Calculated properties

Cs$_2$BiCu$_3$F$_{11}$ in Pm, monoclinic was studied in r²SCAN+U (remark: the magnetic order is undecided), where its net magnetization equals 0.00 μB per atom.
Sr$_2$ZnSiS$_5$ in P2$_1$, monoclinic was studied in r2SCAN, where its net magnetization equals 0.00 μB per atom.
Ni$_2$SiTe$_4$ in R-3m, rhombohedral was studied in r²SCAN+rVV10, where its net magnetization equals 0.00 μB per atom.
ScF$_3$ (scandium fluoride) in R-3c, rhombohedral was studied in r²SCAN+U+rVV10, where its net magnetization equals 0.00 μB per atom.
Fe$_8$Rh$_3$Pd in P4/mmm, tetragonal was studied in r2SCAN (remark: the magnetic order is undecided), where its net magnetization equals 2.29 μB per atom.
Within r²SCAN+rVV10, TiTa$_4$Se$_2$S$_6$ in P6$_3$/mmc, hexagonal is found to have a net magnetization of 0.00 μB per atom.
Within r2SCAN, BaPd$_2$S$_4$ in P2$_1$/m, monoclinic is found to have a net magnetization of 0.00 μB per atom.
Cs$_3$AuPb$_2$Sn$_2$ in Pmmn, orthorhombic was studied in r²SCAN+rVV10, where its net magnetization equals 0.00 μB per atom.
Within r²SCAN+U+rVV10, SnV$_2$O$_5$ in Cmcm, orthorhombic is found to have a net magnetization of 0.00 μB per atom.
NbCrPt5 in C2/m was studied in r2SCAN, where its net magnetization equals 0.00 μB per atom.
Within r2SCAN, Fe2Ru3RhSn2 in Amm2 is found to have a net magnetization of 1.28 μB per atom.
Ba$_3$YN$_3$ in P6$_3$/mmc, hexagonal was studied in r2SCAN (remark: the magnetic order is undecided), where its net magnetization equals 0.00 μB per atom.
Within r²SCAN+U, LaCu$_3$Ta$_2$Tc$_2$O$_{12}$ in Pn-3, cubic is found to have a net magnetization of 0.00 μB per atom.
Within r2SCAN, Ti7B3 in Pmn21 is found to have a net magnetization of 0.00 μB per atom.
Within r²SCAN+rVV10, CsH (cesium hydride) in Pm-3m, cubic is found to have a net magnetization of 0.00 μB per atom.
Within r2SCAN, YTi$_4$N$_5$ in C2/m, monoclinic is found to have a net magnetization of 0.00 μB per atom.
Ti$_2$GeO$_6$ in Ibam, orthorhombic was studied in r2SCAN, where its net magnetization equals 0.00 μB per atom.
Within r2SCAN, Sc$_3$Co$_3$Sn$_2$Ge in P-62m, hexagonal is found to have a net magnetization of 0.00 μB per atom.
Within r2SCAN, Ti$_4$C in Cmce, orthorhombic is found to have a net magnetization of 0.00 μB per atom.
AlTa$_3$N$_6$ in Cm, monoclinic was studied in r2SCAN, where its net magnetization equals 0.00 μB per atom.
BaYCuO$_3$ in Pnma, orthorhombic was studied in r2SCAN, where its net magnetization equals 0.00 μB per atom.
Within r²SCAN+U, HgNi6O7 in P-3m1 is found to have a net magnetization of 0.00 μB per atom.
Rh(NO$_2$)$_3$ in R3, rhombohedral was studied in r2SCAN, where its net magnetization equals 0.00 μB per atom.
Pt$_3$CTe in P-3m1, trigonal was studied in r²SCAN+rVV10, where its net magnetization equals 0.00 μB per atom.
Within r2SCAN, Sc3O4 in P2/c is found to have a net magnetization of 0.00 μB per atom.
Within HSEsol, RbPaS$_3$ in Pnma, orthorhombic is found to have a net magnetization of 0.00 μB per atom.
GaSiO$_2$ in P1, triclinic was studied in r2SCAN, where its net magnetization equals 0.00 μB per atom.
BaYNiO$_4$ in C2/m, monoclinic was studied in HSE06 (remark: the magnetic order is undecided), where its net magnetization equals 0.00 μB per atom.
Within r2SCAN, FeCrS3 in R3c is found to have a net magnetization of 0.00 μB per atom.
Within r2SCAN, Mn$_4$NiRhGaSi in Pmm2, orthorhombic is found to have a net magnetization of 0.19 μB per atom.
Within r2SCAN, BaLaSbO$_5$ in Pnma, orthorhombic is found to have a net magnetization of 0.00 μB per atom.
Cs$_5$KAsI$_3$ in P4/nmm, tetragonal was studied in r²SCAN+rVV10, where its net magnetization equals 0.00 μB per atom.